r²SCAN gives tetragonal SrCaO<sub>2</sub> (space group #141) a shear modulus G of 68 GPa and a modulus of elasticity of 167 GPa.
r2SCAN+U gives monoclinic CsCu<sub>3</sub>Co<sub>4</sub>Ge<sub>2</sub>O<sub>12</sub> (space group #12) a shear modulus G of 41 GPa and a modulus of elasticity of 108 GPa.